Calculations on BiNiPoO6 (P-31c) with r2SCAN+U yield a theoretical electronic band gap E$_{g}$ with SOC included of 0.00 eV.
With hybrid DFT (HSE06), we obtain for Sc$_{4}$GeTe$_{4}$ (C2/m) a theoretical electronic band gap E$_{g}$ with SOC included of 0.00 eV.
With hybrid DFT (HSE06), we obtain for Y$_{5}$AsTe$_{4}$ (I4/mmm) a theoretical electronic band gap E$_{g}$ with SOC included of 0.00 eV.
With hybrid DFT (HSE06), we obtain for Li2TlBi (Fm-3m) a theoretical electronic band gap E$_{g}$ with SOC included of 0.12 eV.
Calculations on In$_{6}$SbO$_{12}$ (R-3) with DFT (r2SCAN) yield a theoretical electronic band gap E$_{g}$ with SOC included of 0.00 eV.
With DFT (r2SCAN), we obtain for Ta4Fe5Zn (P4/mmm) a theoretical electronic band gap E$_{g}$ with SOC included of 0.00 eV.
Calculations on FePdIrO6 (P-31c) with r2SCAN+U yield a theoretical electronic band gap E$_{g}$ with SOC included of 0.00 eV.
With hybrid DFT (HSE06), we obtain for NiGeTe (Pmn2$_{1}$) a theoretical electronic band gap E$_{g}$ with SOC included of 0.00 eV.
With DFT (r2SCAN), we obtain for AlAu$_{3}$Sr$_{3}$ (C2/m) a theoretical electronic band gap E$_{g}$ with SOC included of 0.00 eV.
With r2SCAN+rVV10, we obtain for Bi$_{2}$Sr$_{6}$AsSe (P2$_{1}$/c) a theoretical electronic band gap E$_{g}$ with SOC included of 0.00 eV.
Calculations on YAu6In (C2/m) with DFT (r2SCAN) yield a theoretical electronic band gap E$_{g}$ with SOC included of 0.00 eV.
Calculations on SnPt$_{2}$Rh$_{8}$ (C2/m) with DFT (r2SCAN) yield a theoretical electronic band gap E$_{g}$ with SOC included of 0.00 eV.